Calculated properties

wurtzite zinc telluride, at 3 gigapascals; DFT-LDA; electron effective mass m*: 0.09 m_e; vs experiment: ZnTe (cubic (Td), F-43m) at ambient pressure: electron mass = 0.12 m_e (single crystal)
ZrSiC2 [P3m1], [11-20] axis strained by +2.4%, remaining dimensions unchanged; PW91 (remark: doubtful); electron effective mass m*: 0.29 m_e
tetragonal lithium indate, ε_biax = +1% in the (001) plane; WC; electron effective mass m*: 0.29 m_e
CaF2 [Fm-3m], -0.5% biaxial strain in the (001) plane; TPSS; electron effective mass m*: 0.56 m_e
antifluorite dipotassium selenide; GLLB-SC; electron effective mass m*: 0.41 m_e
cristobalite-like boron orthophosphate; DFT (PBE); electron effective mass m*: 0.58 m_e
zinc-blende aluminium arsenide [F-43m], +0.5% [001] uniaxial strain; PBE+D3 (remark: doubtful); electron effective mass m*: 0.32 m_e; vs experiment: unstrained AlAs (zinc blende, F-43m): electron mass = 0.71 m_e (density-of-states)
KLiBr2 [P4/mmm]; DFT (PBE); electron effective mass m*: 0.40 m_e
Ruddlesden-Popper dibarium stannate [I4/mmm], +0.8% [001] uniaxial strain; GLLB-SC; electron effective mass m*: 0.45 m_e
GaBP2 [P3m1]; r2SCAN meta-GGA; electron effective mass m*: 0.31 m_e
TiNiGe half-Heusler; DFT (PBE); electron effective mass m*: 0.92 m_e
rock-salt rubidium fluoride [Fm-3m], at 3 gigapascals; DFT (PBEsol); electron effective mass m*: 0.45 m_e
rock-salt lead(II) selenide [Fm-3m], [001] axis strained by +4.5%, remaining dimensions unchanged; WC; electron effective mass m*: 0.13 m_e; vs experiment: unstrained PbSe (NaCl type, Fm-3m): electron mass = 0.3 m_e (300 K, density-of-states)
fluorite cadmium(II) fluoride, ε_biax = +1.6% in the (001) plane; DFT (PBEsol); electron effective mass m*: 0.37 m_e; vs experiment: unstrained CdF2 (Fm-3m): electron mass = 0.4 m_e
In2AlN3 [P-3m1]; DFT (PBEsol); electron effective mass m*: 0.14 m_e
3C-carborundum; WC; electron effective mass m*: 0.29 m_e; vs experiment: electron mass = 0.31 m_e (zincblende)
anti-CdCl2-type cesium monoxide, at 3 gigapascals; DFT (PBEsol); electron effective mass m*: 0.33 m_e
InAl2PAs2 [P3m1]; PBEsol+D3(BJ) (remark: doubtful); electron effective mass m*: 0.34 m_e
zinc-blende boron monophosphide, +2.4% [001] uniaxial strain; PBE+D3(BJ); electron effective mass m*: 0.31 m_e; vs experiment: unstrained BP (zincblende, F-43m): electron mass = 0.67 m_e (300 K)
argutite (germanium oxide); DFT (PBEsol); electron effective mass m*: 0.23 m_e
zinc-blende beryllium sulphide, at 6 gigapascals; r²SCAN+D3(BJ); electron effective mass m*: 0.35 m_e
disodium telluride [Fm-3m]; DFT (PBEsol); electron effective mass m*: 0.21 m_e
InAl2BN4 [P-42m], -1% uniaxial strain along [001]; GLLB-SC; electron effective mass m*: 0.28 m_e
Ga2AlSb3 [I-4m2]; RPBE+D3; electron effective mass m*: 0.04 m_e